Calculated properties

[r²SCAN] tetragonal Ir₃Pd₉Al₈Bi₄ intermetallic [No. 111]: E_f = -0.70 eV/atom
[r2SCAN+rVV10] cubic Mg₂Sn₃Se₅S₃ [No. 198], Cu at an interstitial site (Cuᵢ): excess volume of the cell with one added Cu atom over the pristine cell = 10.0 Å^3, total magnetic moment of the cell with one extra Cu atom relative to the pristine cell = 0.00 μB
[r²SCAN] Pd2RhTe3 [Pnma], (103) surface: work function φ = 4.81 eV
[r²SCAN] Zn2AuAlS4 [C2]: mass density = 4.95 g/cm³, cohesive energy = 3.57 eV/atom
[RPA on RPBE's orbitals, for r2SCAN's lowest face] Nb3Bi [P4/nmm]: surface energy γ (RPA) = 0.25 J m-2
[r2SCAN+rVV10] HoErFeB6 [Pbam] (remark: 4f moments left out): magnetic moment per atom = 0.00 Bohr magnetons per atom
[r²SCAN] alpha-AgGaO2 [R-3m]: magnetic moment per atom = 0.00 Bohr magnetons per atom
[r²SCAN] rhombohedral lutetium copper zinc selenide LuCuZnSe₃ [No. 160]: ionisation energy of a hydrogen-like donor = 72.9 meV, donor Bohr radius = 7.4 angstrom, total (electronic + ionic) dielectric constant ε0 for screening of a point charge = 13.1
[r²SCAN] rhombohedral iridium oxide IrO₃ [No. 167]: magnetic moment per atom = 0.00 Bohr magnetons per atom
[r²SCAN] Ti4PbC3 [P63/mmc], (0001) surface: work function φ = 4.74 eV
[r²SCAN] orthorhombic LiMg₂Al₂PTe₄ [No. 20], neutral Mg vacancy (V_Mg): change in total cell magnetization due to one vacancy = 0.00 μB
[HSE] InB3O5 [P212121]: E_f = -2.24 eV/atom
[r2SCAN+rVV10] tetragonal beryllium gallium telluride BeGa₂Te₄ [No. 82]: ionisation energy of a hydrogen-like donor = 54.6 meV, donor Bohr radius = 11.4 angstrom, total (electronic + ionic) dielectric constant ε0 for screening of a point charge = 11.3
[r²SCAN] hexagonal magnesium copper germanide Mg₂Cu₃Ge [No. 194], (112̄2) facet: specific surface energy = 1.31 J m-2
[r²SCAN] orthorhombic chromium manganese boride CrMnB₈ [No. 18]: E_f = -0.25 eV/atom
[r²SCAN] 1H-CaAlSi: E_f = -0.45 eV/atom
[band alignment in G0W0 (on r2SCAN's bands)] monoclinic HgF₂·H₂O [No. 4], (102̄) facet: E_vac − E_VBM at the G0W0 level = 9.43 eV, EA (G0W0, most stable surface) = 4.65 eV
[the study of doping limits (r2SCAN, against HSE06's band edges)] triclinic Mg₂Zn₃TeS₄ [No. 1]: n-type doping limit below the conduction band minimum = 0.28 eV, p-type dopability limit above the valence band edge = 0.20 eV
[r2SCAN+rVV10] orthorhombic bismuth oxide Bi₂O₃ [No. 62]: E_f = -1.30 eV/atom [measured: Bi2O3 (P21/c): formation enthalpy -137.1 kcal/mol (291 K)]
[r²SCAN] orthorhombic ThPo₂ [No. 62]: shear modulus G = 18 GPa, elastic modulus = 46 GPa
[r²SCAN] monoclinic Pd₂₀Sn₁₃ intermetallic [No. 5], H at an interstitial site (Hᵢ): binding energy of an extra hydrogen atom to the host lattice = -0.28 eV, excess volume of the cell with one added H atom over the pristine cell = 4.0 Å^3, total magnetic moment of the cell with one extra H atom relative to the pristine cell = 0.00 μB
[r²SCAN] rhombohedral lithium zinc fluoride Li₂ZnF₄ [No. 148]: volume per atom = 12.8 Å³ per atom
[r²SCAN] monoclinic MgWO₄·H₂O [No. 15]: volume per atom = 12.1 Å³ per atom
[HSE] tetragonal NaAlGeO₄ [No. 82]: calculated band gap = 5.91 eV